Calculated properties

* Ni$_{3}$Al (No. 221), randomly distributed O interstitials, 5.8 per 100 host sites, ferromagnetic initial configuration: LDA on PBEsol geometries (remark: any ferromagnetism of this host is weak, and may not be real) mean size of an atom's magnetic moment 0.03 μB, largest size of an atom's magnetic moment 0.12 μB